{"formula": "ZrSe2 (0001)/CaMg2Bi2 (0001)", "xc": "r2SCAN+rVV10", "work of separation per unit area [J/m2]": 0.622, "minimum interfacial distance [Å]": 2.65, "interface dipole barrier [eV]": 1.60}
{"formula": "Pm-3m HoTl(111) on Fd-3m LaRh2(111)", "xc": "r2SCAN+rVV10", "work of separation per unit area [J/m2]": 3.51, "minimum interfacial distance [Å]": 2.67, "contact potential difference Φ(HoTl) − Φ(LaRh2) [eV]": -0.0157}
{"formula": "P6/mmm VB2(10-12) on F-43m AlSb(110)", "xc": "r2SCAN+rVV10", "remark": "this method failed a lab check: work of separation", "work of separation per unit area [J/m2]": 2.25}
{"formula": "Fm-3m ZrO2(111) on Fm-3m MgO(100)", "xc": "r2SCAN+rVV10 with HSE06 band edges", "VBM of ZrO2 relative to MgO [eV]": -0.850, "CBM of ZrO2 relative to MgO [eV]": -2.55}